| Compound | Space group | Method | Bulk modulus [GPa] |
|---|---|---|---|
| gadolinium lutetium cobalt silicide (GdLuCo2Si2) | Imma, no. 74 | DFT (PBEsol) | 105 |
| zirconium titanium nitride (Zr3TiN) | Pm-3m, no. 221 | DFT (PBEsol) | 150 |